Simulation summary

formula	symmetry	case	method	remark	energy of formation [eV]
Sn3TiS5Se3	No. 1	neutral S vacancy (site 2 of 5), 24-atom host supercell, chemical potentials taken from the elemental phases	HSE06+D3(BJ)	doubtful: it includes the strain energy of another functional's geometry	1.98
Mg2Ni3In	P63/mmc	neutral Mg-on-In antisite, 36-atom cell, from the pure elements	DFT (r2SCAN)	-	0.38